1. Ca<sub>3</sub>Zn<sub>3</sub>Te<sub>2</sub>O<sub>12</sub> [#230]: r2SCAN+rVV10 calculated band gap 3.05 eV